Pt3NiSi4 (No. 6), -1% (001) biaxial strain by PBE => D(E) averaged from about 0.2 eV below to about 0.2 eV above E_F 0.302 states/eV per atom, strain energy per atom 2.512 meV atom⁻¹, direction-averaged in-plane stress σ_ip (positive for tension) -2.664 GPa
TaWSe4 (No. 187) by rSCAN => D(E) averaged from about 0.2 eV below to about 0.2 eV above E_F 0.408 states/eV per atom
L12 Ni3Pt by r2SCAN => D(E) averaged from about 0.2 eV below to about 0.2 eV above E_F 1.267 states/eV per atom, ⟨v_F⟩ 2.881 10⁵ m/s, degree of spin polarisation around E_F -75.26 %, maximum local spin moment 0.870 μ_B
FeWS3Se (No. 156), under 1 GPa pressure by rev-vdW-DF2 => D(E) averaged from about 0.2 eV below to about 0.2 eV above E_F 0.518 states/eV per atom, degree of spin polarisation around E_F -42.83 %, maximum local spin moment 1.508 μ_B
NbAg (No. 129), +0.5% (001) biaxial strain by MS2 => D(E) averaged from about 0.2 eV below to about 0.2 eV above E_F 0.760 states/eV per atom, ⟨v_F⟩ 4.093 10⁵ m/s
TaW4C5 (No. 187) by LAK => D(E) averaged from about 0.2 eV below to about 0.2 eV above E_F 0.237 states/eV per atom
NbW2C2N (No. 156), +3% (0001) biaxial strain by PBEsol => D(E) averaged from about 0.2 eV below to about 0.2 eV above E_F 0.252 states/eV per atom
Li3TlTe3 (No. 221) by r2SCAN => D(E) averaged from about 0.2 eV below to about 0.2 eV above E_F 0.402 states/eV per atom
Fe2CoMn (No. 160) by PBE (remark: doubtful) => D(E) averaged from about 0.2 eV below to about 0.2 eV above E_F 1.407 states/eV per atom, ⟨v_F⟩ 2.466 10⁵ m/s, degree of spin polarisation around E_F -6.33 %, maximum local spin moment 2.215 μ_B
MnGa2S4, sheet, +2.25% biaxial strain in its plane by PBE+rVV10L => D(E) averaged from about 0.2 eV below to about 0.2 eV above E_F 0.270 states/eV per atom, degree of spin polarisation around E_F 19.37 %, maximum local spin moment 3.999 μ_B
rhombohedral antimony (No. 166), +1.5% axial strain in the [0001] direction by PBE+SOC (remark: doubtful: the k-mesh, or the interpolation on it, may be too coarse) => D(E) averaged from about 0.2 eV below to about 0.2 eV above E_F 0.067 states/eV per atom
Sr4AuInN2 (No. 38), +3.6% axial strain in the [100] direction by PBE => D(E) averaged from about 0.2 eV below to about 0.2 eV above E_F 0.258 states/eV per atom, strain energy per atom 6.872 meV atom⁻¹, uniaxial stress (tension positive) 2.407 GPa
Zr6FeTe2 (P-62m) by PBEsol => D(E) averaged from about 0.2 eV below to about 0.2 eV above E_F 0.816 states/eV per atom
Si3C2Ge (P3m1) by r2SCAN => D(E) averaged from about 0.2 eV below to about 0.2 eV above E_F 0.181 states/eV per atom
Ni2AuIn3 (Cmmm), +1% uniaxial strain along [010] by PBE => D(E) averaged from about 0.2 eV below to about 0.2 eV above E_F 0.528 states/eV per atom, strain energy per atom 0.436 meV atom⁻¹, uniaxial stress (tension positive) 0.937 GPa
YZn2 (No. 227) by PBEsol => D(E) averaged from about 0.2 eV below to about 0.2 eV above E_F 0.701 states/eV per atom, Voigt–Reuss–Hill shear modulus 42.20 GPa, isotropic Young's modulus in the Voigt–Reuss–Hill (VRH) scheme 107.2 GPa, C11 125.7 GPa, C12 53.78 GPa, C44 46.96 GPa
LaGa2 (No. 191) by PBE => D(E) averaged from about 0.2 eV below to about 0.2 eV above E_F 0.538 states/eV per atom, ⟨v_F⟩ 4.697 10⁵ m/s, intraband plasma frequency ω_p (isotropic average) 3.834 eV, ħω_p,ab 4.059 eV, bare c-axis plasma frequency ω_p,c 3.341 eV, direction-averaged ρλ 17.49 10⁻¹⁶ Ω m²
C15 SrIr2 by PBE => D(E) averaged from about 0.2 eV below to about 0.2 eV above E_F 1.002 states/eV per atom
VCoB2 (No. 119), under 2.5 GPa pressure by r2SCAN => D(E) averaged from about 0.2 eV below to about 0.2 eV above E_F 0.431 states/eV per atom
LaYTe6 (No. 38), +1% (001) biaxial strain by LDA (remark: doubtful) => D(E) averaged from about 0.2 eV below to about 0.2 eV above E_F 0.302 states/eV per atom
Sr5Zn4Al (P4/mmm) by r2SCAN => D(E) averaged from about 0.2 eV below to about 0.2 eV above E_F 0.638 states/eV per atom
1T-platinum ditelluride by vdW-DF-C09 => D(E) averaged from about 0.2 eV below to about 0.2 eV above E_F 0.435 states/eV per atom, ⟨v_F⟩ 5.830 10⁵ m/s, Voigt–Reuss–Hill shear modulus 30.05 GPa, isotropic Young's modulus in the Voigt–Reuss–Hill (VRH) scheme 77.46 GPa, C11 144.1 GPa, C12 52.26 GPa
Ti6GaSb (No. 187) by r²SCAN+rVV10 => D(E) averaged from about 0.2 eV below to about 0.2 eV above E_F 0.940 states/eV per atom
Zr4Mo2BN (P-3m1) by PBEsol => D(E) averaged from about 0.2 eV below to about 0.2 eV above E_F 0.870 states/eV per atom
ordered W0.5Mo0.5Te2, two-dimensional (2D) nanosheet by PW91 => D(E) averaged from about 0.2 eV below to about 0.2 eV above E_F 0.186 states/eV per atom
TaGe (No. 109) by PBEsol => D(E) averaged from about 0.2 eV below to about 0.2 eV above E_F 0.857 states/eV per atom, ⟨v_F⟩ 2.372 10⁵ m/s
AuAg2Sn3 (No. 42), -3% axial strain in the [100] direction by PBE+D3(BJ) => D(E) averaged from about 0.2 eV below to about 0.2 eV above E_F 0.349 states/eV per atom, strain energy per atom 5.977 meV atom⁻¹, uniaxial stress (tension positive) -3.004 GPa
InGaSb2N4 (No. 6) by LDA => D(E) averaged from about 0.2 eV below to about 0.2 eV above E_F 0.099 states/eV per atom
PtCu2 (No. 164) by PBEsol => D(E) averaged from about 0.2 eV below to about 0.2 eV above E_F 0.346 states/eV per atom, ⟨v_F⟩ 8.430 10⁵ m/s, intraband plasma frequency ω_p (isotropic average) 7.259 eV, ħω_p,ab 7.712 eV, bare c-axis plasma frequency ω_p,c 6.255 eV, direction-averaged ρλ 8.049 10⁻¹⁶ Ω m²
CoPtCu (I4mm) by LAK => D(E) averaged from about 0.2 eV below to about 0.2 eV above E_F 0.456 states/eV per atom, ⟨v_F⟩ 5.275 10⁵ m/s, degree of spin polarisation around E_F -34.56 %, maximum local spin moment 2.189 μ_B
GeSiCSn (No. 156) by rev-vdW-DF2 => D(E) averaged from about 0.2 eV below to about 0.2 eV above E_F 0.071 states/eV per atom
RhAl (rhodium aluminide) (No. 221), same cell size and shape as NiAl by r2SCAN => D(E) averaged from about 0.2 eV below to about 0.2 eV above E_F 0.185 states/eV per atom, ⟨v_F⟩ 7.154 10⁵ m/s